First-principles data

r2SCAN+rVV10 gives a wurtzite-phase GaN (0001) layer between two grounded N-terminated VN (111) contacts (8 cation planes thick, rock-salt VN strained to fit the film, abrupt single-domain model, at the interface that the polarization points away from) (remark: not checked against measurements; an electrode reconstructed) an areal density of contacts from the film's N to the electrode's N of 1.6 per nm², a shortest length of contacts from the film's N to the electrode's N of 1.35 Å, a mean length of contacts from the film's N to the electrode's N of 1.35 Å, an areal density of contacts from the film's N to the electrode's V of 8.1 per nm², a shortest length of contacts from the film's N to the electrode's V of 1.92 Å and a mean length of contacts from the film's N to the electrode's V of 2.07 Å.